Calculated properties

crystal, case, theory, remark, area-normalised count of contacts from film titanium to electrode nitrogen [per nm²], shortest distance from a film titanium atom to an electrode nitrogen atom [Å], interatomic distance averaged over Ti(film)···N(electrode) contacts [Å], area-normalised count of contacts from film zirconium to electrode nitrogen [per nm²], shortest distance from a film zirconium atom to an electrode nitrogen atom [Å], interatomic distance averaged over Zr(film)···N(electrode) contacts [Å]
short-circuited capacitor of tetragonal P4mm PbZr0.5Ti0.5O3(001) with VN(001) electrodes, "17 cation planes thick, ending in (Zr,Ti)O2, ordered alloy, rock-salt VN strained to fit the film, abrupt single-domain model, at the interface that the polarization points toward", r2SCAN+rVV10, not checked against measurements, 3.1, 2.10, 2.10, 3.1, 2.17, 2.17